{"formula": "the gas-phase reaction RuH2(PF3)4 → Ru(PF3)4 + H2", "xc": "a collision-limit estimate on ωB97M(2)//PBE0-D3(BJ) with Lindemann falloff", "remark": "not checked against measurements", "log10 of an upper bound on the rate constant in s⁻¹ (300 °C, in 100 Pa of N2)": 1.8}
{"formula": "HfO2:Y (Pca2₁, 6.25% cation-site substitution, 1.56% of O sites vacant for charge balance)", "case": "Hf30Y2O63 SQS supercell, one configuration, matched to the polar phase's (001) plane at 0% biaxial strain, own lowest-energy orientation", "xc": "HSE06 on r²SCAN+rVV10 geometries", "remark": "not checked against measurements", "calculated band gap (counting any defect levels) [eV]": 4.94}
{"formula": "the gas-phase dissociative ionization e⁻ + IrMe(CO)3 → IrMe(CO)2 + CO⁺ + 2 e⁻", "xc": "CCSD(T)//ωB97X-D3(BJ)", "remark": "not checked against measurements", "thermochemical threshold energy at 0 K [eV]": 15.82}
{"formula": "polar orthorhombic (Pca21) ZrO2 with Ca on 6.25% of the cation sites and compensating vacancies on 3.12% of the O sites", "case": "(111) film at 0% biaxial strain, one quasi-random Zr30Ca2O62 cell, single domain, axis 1 the long one and 3 along the polarization as counted from fluorite", "xc": "r²SCAN", "remark": "not checked against measurements; the polar phase is strongly distorted", "elastic constant C44 [GPa]": 69, "elastic constant C55 [GPa]": 56, "elastic constant C66 [GPa]": 80}
{"formula": "adsorbed niobium cluster of 6 atoms on single-layer WSe2", "case": "most stable configuration found, no reaction with the surface", "xc": "GGA-PBEsol", "remark": "the same calculation in r2SCAN+rVV10 missed its lab check; the intact adatom is only metastable", "binding energy per atom against isolated adatoms (positive if bound) [eV]": 3.00}
{"formula": "a-InZnO (In:Zn = 5:1)", "case": "O atom (bonded to 3 In and 1 Zn; 3.82 Å from the defect) at interstitial H (charge -1; as H on metal; nearest metals In at 1.9 Å, In at 1.9 Å, In at 3.2 Å, In at 3.2 Å and In at 3.5 Å)", "xc": "LAK on r²SCAN geometries", "remark": "such values missed their lab check; a learned potential made the glass; usually not the lowest form at this charge; includes a lasting rearrangement of the glass", "quadrupole coupling C_Q of ¹⁷O [MHz]": -1.93}
{"formula": "a-InZnO (In:Zn = 2:1)", "case": "In atom (bonded to 5 O at 2.05 to 2.31 Å), sample 8, generated by quenching, no defect introduced", "xc": "LAK on r²SCAN geometries", "remark": "such values missed their lab check, which had only other elements; a learned potential made the glass", "quadrupole coupling C_Q of ¹¹⁵In [MHz]": 239}
{"formula": "2H-AlN", "case": "complex of a substitutional Ti impurity at the Al site and a substitutional Be impurity at the Al site, charge +1, spin 1/2, about Cs symmetry, nucleus: Al with 4 N at 1.87 to 1.89 Å, 1.89 Å from the atom with the most spin", "xc": "HSE", "remark": "the isotropic part lacks core polarization", "principal ²⁷Al hyperfine value (smallest in size) [MHz]": -25.4, "principal ²⁷Al hyperfine value (middle in size) [MHz]": -28.4, "principal ²⁷Al hyperfine value (largest in size) [MHz]": -29.2}
{"formula": "single Y atom adsorbed on Cu(111)", "xc": "r²SCAN+rVV10", "distance to the nearest Cu atom (at its lowest site) [Å]": 2.58, "height above the clean surface's outermost atom (at its lowest site) [Å]": 2.05, "Bader charge (at its lowest site) [e]": 1.42, "magnitude of its Hirshfeld spin moment (at its lowest site) [μB]": 0.00}
{"formula": "cubic SrTiO3 (Pm-3m) with F at 4.17% of the O positions and a dopant density of 2.1 × 10²¹ /cm³", "case": "periodic neutral impurities, r2SCAN lattice of the undoped host, spin-orbit coupling neglected", "xc": "r²SCAN", "remark": "not checked against measurements; forms that distort the whole host were lower", "shift of the valence band edge on doping (aligned at the host's cores) [eV]": -0.081, "spectral weight kept by the valence band edge [%]": 85, "share of the valence band edge on F [%]": 0.1, "shift of the conduction band edge on doping (aligned at the host's cores) [eV]": 0.128, "spectral weight kept by the conduction band edge [%]": 97, "share of the conduction band edge on F [%]": 0.0}
{"formula": "Si-Si bond oxidation by H2SO5 in water (silicon cluster model SiH(OH)2-SiH3)", "case": "+3 explicit H2O, [preassociated etchant] = 1 M, one-step oxidation", "xc": "ωB97M-V/SMD//B3LYP-D4", "remark": "this method missed its lab check", "gas-phase electronic part of the Gibbs energy barrier at 25 °C [kJ/mol]": -23.3, "continuum solvation part of the Gibbs energy barrier at 25 °C [kJ/mol]": 53.0, "zero-point part of the Gibbs energy barrier at 25 °C [kJ/mol]": -2.6, "thermal enthalpy part of the Gibbs energy barrier at 25 °C [kJ/mol]": -1.8, "entropic (-TΔS) part of the Gibbs energy barrier at 25 °C [kJ/mol]": 55.5}
{"formula": "a-In–Ga–Zn–O with cation ratio In:Ga:Zn = 1:3:6", "case": "Ga atom (bonded to 4 O; 2.81 Å from the defect) at an O vacancy with one H 2.5 Å away (charge -1; as H on metal; the missing O was bonded to 1 Ga and 2 Zn; the metals nearest to the vacant site are Zn at 1.3 Å, Ga at 1.7 Å, Ga at 2.8 Å, Zn at 2.9 Å and Zn at 3.4 Å)", "xc": "LAK on r²SCAN geometries", "remark": "such values missed their lab check; a learned potential made the glass; metals trap two of the electrons, and in HSE06 such forms are almost never as stable as charge +1", "quadrupole coupling C_Q of ⁷¹Ga [MHz]": 11.1}
{"formula": "a-InZnO (In:Zn = 1:1)", "case": "interstitial H (charge +1)", "xc": "r²SCAN", "remark": "not checked against measurements; a learned potential made the glass; with the core hole its sign may differ; some sites aren't minima in HSE06; some sites include a lasting rearrangement of the glass", "scatter (1σ) of the initial-state O 1s binding-energy shift (among 28 sites, each averaged over the O other than a hydroxyl's within 4 Å of the defect, relative to the same atoms without it) [eV]": 0.06}
{"formula": "reaction HCOOH* → HCO* + OH* on Ir(111) precovered with 1.9 hfac per nm²", "case": "1.61 nm² cell, hfac: hexafluoroacetylacetonate", "xc": "harmonic transition-state theory on rev-vdW-DF2", "remark": "this method missed its lab check on clean surfaces' barriers; the layer rearranges into a higher form than its reference, and a lower one may exist", "log10 of the backward rate constant in s⁻¹ (300 °C, per site at unit coverages)": 9.2}
{"formula": "a-In–Ga–Zn–O with cation ratio In:Ga:Zn = 3:2:1", "case": "In atom (bonded to 5 O; to 6 O without the defect; 2.42 Å from the defect) at an O vacancy (charge +2; the missing O was bonded to 2 In and 1 Ga; nearest metals Ga at 2.1 Å, In at 2.4 Å, In at 2.4 Å, In at 3.5 Å and Ga at 3.7 Å)", "xc": "r²SCAN", "remark": "such values missed their lab check, which had only other elements; a learned potential made the glass", "quadrupole coupling C_Q of ¹¹⁵In [MHz]": 277, "field-gradient asymmetry η": 0.77}
{"formula": "non-crystalline Ga2O3", "case": "O atom (neighbours Ga at 1.81 Å (which has 4 O), Ga at 1.85 Å (5 O), Ga at 1.96 Å (3 O); 2.5 Å from the defect) at an O vacancy (charge 0; the missing O was bonded to 2 Ga; nearest metals Ga at 1.4 Å, Ga at 1.6 Å, Ga at 2.7 Å, Ga at 3.6 Å and Ga at 3.6 Å)", "xc": "r²SCAN", "remark": "such values missed their lab check; a learned potential made the glass", "quadrupole coupling C_Q of ¹⁷O [MHz]": 6.78, "field-gradient asymmetry η": 0.37}
{"formula": "AlP (F-43m) with Be on 6.25% of the Al sites (1.5×10²¹ cm⁻³)", "case": "periodic array of neutral dopants, at the undoped r2SCAN lattice, no spin-orbit coupling", "xc": "HSE06 on r²SCAN geometries", "remark": "this method missed its lab check", "optical effective mass of the holes [m_e]": 0.625, "unscreened plasma energy [eV]": 1.83}
{"formula": "F-43m BAs with [C_B] = 2.3×10²¹ cm⁻³ (6.25% of B sites)", "case": "periodic neutral impurities, r2SCAN lattice of the undoped host, spin-orbit coupling neglected", "xc": "TASK on r²SCAN geometries", "remark": "not checked against measurements; the band is ill-defined at some k-points", "spectral weight kept by the unfolded band (at the Fermi surface) [%]": 68, "share of the band on C (at the Fermi surface) [%]": 13, "share of the band on the replaced atom before doping (at the Fermi surface) [%]": 2.8}
{"formula": "cubic GaN", "sg": "F-43m", "case": "tensile axis ∥ [100], all other σ_ij = 0", "xc": "r²SCAN", "remark": "not checked against measurements; in r2SCAN an instability sets in before the peak", "engineering tensile strain at the peak stress [%]": 42.5}
{"formula": "Sb on Ni's site in amorphous Ni50Ta50", "case": "mean over sites", "xc": "r²SCAN", "remark": "a learned potential made the glass", "Bader charge of Sb [e]": -0.58, "Bader volume of Sb [Å³]": 19.6, "magnetic moment of Sb [μB]": 0, "distance from Sb to its nearest atom [Å]": 2.41}
{"formula": "bare amorphous HfO2", "case": "etch step SF6(g) → F (on 1 Hf) + SF5 (on 1 Hf and 1 O) (SF6 breaking its S-F bond), 1.19 nm² cell", "xc": "rev-vdW-DF2//r²SCAN+rVV10", "remark": "not checked against measurements; a lower path may exist; one patch of a glass that a learned potential made", "activation barrier (from the adsorbed state) [eV]": 1.03, "transition-state energy (relative to the separated reactants) [eV]": 0.68, "reverse barrier [eV]": 2.37, "overall barrier (largest rise from any state to a later one) [eV]": 1.03}
{"formula": "MgO", "sg": "Fm-3m", "case": "B on Mg's site next to Li on Mg's site, charge 0, Cs symmetry, local vibrational mode: the 2nd highest of 4", "xc": "r²SCAN", "remark": "its lab check passed, but had no case like this", "harmonic wavenumber [cm-1]": 1091, "harmonic wavenumber (¹⁰B in place of ¹¹B at the defect's B) [cm-1]": 1130}
{"formula": "the aqueous cleavage of the Si-N bond of SiF3-NHCH3 (a cluster model of SiCN) by OH⁻", "case": "3 further explicit waters, etchant at 1 mol/L, associative path", "xc": "ωB97M-V/SMD//B3LYP-D4", "remark": "this method missed its lab check", "electronic energy of the reactant complex relative to the separated reactants [kJ/mol]": -22.1, "electronic energy of the first transition state relative to the separated reactants (Si-O forms) [kJ/mol]": -24.7, "electronic energy of the first intermediate relative to the separated reactants (adduct) [kJ/mol]": -53.7, "electronic energy of the second transition state relative to the separated reactants (2 H transfers) [kJ/mol]": -52.3, "electronic energy of the second intermediate relative to the separated reactants (adduct) [kJ/mol]": -150.0, "electronic energy of the third transition state relative to the separated reactants (3 H transfers) [kJ/mol]": -91.9}
{"formula": "bare (001) surface of C54-TiSi2", "case": "Mo atom (bonded to O and 4 Cl, and to 2 Si and Ti of the surface) of intact adsorbed MoOCl4, coverage 0.64 × 10¹⁴ cm⁻²", "xc": "RPBE ΔSCF on r²SCAN+rVV10 geometries", "remark": "its lab check passed, but had no case like this; the thin slab distorts; the surface is metastable, as it has a lower form; partly dissociated, with a bond stretched by over 18%; its calibration, in a metal, may not carry over; at best metastable, as a reacted form is lower; about the mean of a spin-split line; less sure for a transition metal in a compound", "core-level Mo 3d5/2 binding energy (from the Fermi level, calibrated to one measured line) [eV]": 228.40}